ωB97M-V/SMD//B3LYP-D4 predicts that the second intermediate in the aqueous cleavage of the Zn-O bond of Zn(OH)(H2O)2-OSn(OH)3 (a cluster model of an oxide of In, Ga, Zn or Sn, such as IGZO or ITO) by HF with H3O⁺ (3 further explicit waters, etchant at 1 mol/L, its parts already together, a path on which the metal first binds the new group; at this point: with the bond whole and a new group other than water on the metal) has a WBI of the newly formed Zn–F bond of 0.14.